Simulation summary

HfO2 with the monoclinic P21/c structure and dual cation substitution by Lu (6.25%) and Nb (6.25%), stress-free, one quasi-random Hf28Lu2Nb2O64 cell; r²SCAN+rVV10 (remark: not checked against measurements); relative energy (polar Pca2_1 phase = 0): -39.2 meV per formula unit
tetragonal (P42/nmc) HfO2 co-doped with 6.25 at.% Y and 6.25 at.% Ta (cation basis), stress-free, one quasi-random Hf28Y2Ta2O64 cell; PBEsol (remark: the same calculation in r2SCAN+rVV10 missed its lab check; the tetragonal cell is distorted, and is tetragonal only on average); relative energy (polar Pca2_1 phase = 0): 53.5 meV per formula unit
tetragonal (P42/nmc) ZrO2 with Y on 6.25% of the cation sites and Nb on 6.25% of the cation sites, stress-free, one quasi-random Zr28Y2Nb2O64 cell; LDA (remark: the same calculation in r2SCAN+rVV10 missed its lab check); relative energy (polar Pca2_1 phase = 0): -2.8 meV per formula unit
Ti-doped antipolar orthorhombic Pbca Hf0.5Zr0.5O2 with 12.5% of the cation sites occupied by Ti, stress-free, one quasi-random Hf14Zr14Ti4O64 cell; HSE06 on r²SCAN+rVV10 geometries (remark: not checked against measurements); relative energy (polar Pca2_1 phase = 0): -1.2 meV per formula unit
tetragonal (P42/nmc) Hf0.5Zr0.5O2 co-doped with 6.25 at.% Sc and 6.25 at.% Ta (cation basis), stress-free, one quasi-random Hf14Zr14Sc2Ta2O64 cell; LDA (remark: the same calculation in r2SCAN+rVV10 missed its lab check); relative energy (polar Pca2_1 phase = 0): 44.3 meV per formula unit
tetragonal (P42/nmc) ZrO2 with Ge on 3.12% of the cation sites and uncompensated vacancies on 1.56% of the O sites, stress-free, one quasi-random Zr31GeO63 cell; LDA (remark: the same calculation in r2SCAN+rVV10 missed its lab check); relative energy (polar Pca2_1 phase = 0): -7.8 meV per formula unit
non-polar orthorhombic (Pbcn) Hf0.5Zr0.5O2 with Al on 3.12% of the cation sites and F on 1.56% of the anion sites, stress-free, one quasi-random Zr16Hf15AlO63F cell; r2SCAN (remark: not checked against measurements); relative energy (polar Pca2_1 phase = 0): 37.7 meV per formula unit
tetragonal (P42/nmc) ZrO2 co-doped with 12.5 at.% Sc and 12.5 at.% Ta (cation basis), stress-free, one quasi-random Zr24Sc4Ta4O64 cell; LDA (remark: the same calculation in r2SCAN+rVV10 missed its lab check); relative energy (polar Pca2_1 phase = 0): 26.6 meV per formula unit
tetragonal (P42/nmc) HfO2 with Nd on 6.25% of the cation sites and compensating vacancies on 1.56% of the O sites, stress-free, one quasi-random Hf30Nd2O63 cell; LDA (remark: the same calculation in r2SCAN+rVV10 missed its lab check; the tetragonal cell is distorted, and is tetragonal only on average); relative energy (polar Pca2_1 phase = 0): 20.4 meV per formula unit
tetragonal (P42/nmc) ZrO2 co-doped with 3.12 at.% Sc and 3.12 at.% Nb (cation basis), stress-free, one quasi-random Zr30ScNbO64 cell; r²SCAN+rVV10 (remark: this method missed its lab check); relative energy (polar Pca2_1 phase = 0): 25.7 meV per formula unit
iron-doped o-HfO2 (Pbcn), dopant content 6.25% of cation sites, compensating oxygen-vacancy content 1.56% of oxygen sites, stress-free, one quasi-random Hf30Fe2O63 cell; PBEsol (remark: not checked against measurements); relative energy (polar Pca2_1 phase = 0): 62.6 meV per formula unit
antipolar Pbca Hf0.5Zr0.5O2 co-doped with 6.25% La and 6.25% Sc on the cation sublattice and charge-compensated by 3.12% vacancies on the O sublattice, stress-free, one quasi-random Hf14Zr14La2Sc2O62 cell; PBEsol (remark: not checked against measurements; the polar phase is strongly distorted); relative energy (polar Pca2_1 phase = 0): -0.9 meV per formula unit